Calculated properties

| formula | system | functional | remark | infrared intensity (per cell, field normal to the surface) [km/mol] |
|---|---|---|---|---|
| β-Si₃N₄(0001) with NH₂ and NH coverages of 6.0 and 6.0 nm⁻² | band of the N-H stretch of hydrogen-bonded NH bonded to two Si (the higher in wavenumber of 2 such; one mode per cell) at the reacting site after the step N-H* + Si(nPr)Cl3 → N-Si(nPr)Cl2* + HCl, slab model with a cell area of 1.5 nm² | r2SCAN+rVV10 | not checked against measurements; the product may have lower forms | 19 |